Simulation summary

Calculations on Zr(Hf)-Zr(Hf) in baddeleyite-type HfO2 (charge -1, spin 1/2, about C1 symmetry, nucleus: Hf with 7 O at 2.05 to 2.25 Å, 5.76 Å from the atom with the most spin) with DD-PBE0 on HSE06 geometries (remark: hardly checked against measurements for such a metal; the isotropic part lacks core polarization) yield an isotropic ¹⁷⁷Hf hyperfine coupling a of 13.6 MHz and an axial ¹⁷⁷Hf hyperfine coupling b (A∥ = a + 2b) of -0.35 MHz.

Calculations on a parallel bilayer of GaS in AbbA BccB stacking (under a vertical pressure of 8 GPa, sites lettered from the bottom, anions in capitals) with HSE06 on r²SCAN+rVV10 geometries (remark: not checked against measurements) yield a mean electrostatic potential at the upper layer's atoms minus the lower's of -26.5 mV.

Calculations on an Ag atom occupying an Ru site in amorphous Ru46W28N26 (averaged over the different sites) with RPBE on r²SCAN geometries (remark: not checked against measurements; a learned potential made the glass; only 2 sites gave a value) yield a substitution energy (against bulk Ag and bulk Ru) of 1.11 eV.

Calculations on Al(C2H5)3* + RuCl4* → Al(C2H5)3Cl* + RuCl3* on RuAl(110) (Al/Ru termination) with harmonic transition-state theory on RPBE//rev-vdW-DF2 (remark: a bond is so stretched that an adsorbate may be little more than its pieces; close to its periodic image, so may depend on the cell's size; the path's real top is probably higher; only an estimate, as no saddle converged; further bonds break past the saddle) yield a log10 of the backward rate constant in s⁻¹ (300 °C, per site at unit coverages) of -0.5.